When Cs2Mg3Zr2S8 in P-1 is calculated with r2SCAN (remark: doubtful), the conduction-band effective mass is 2.65 m₀.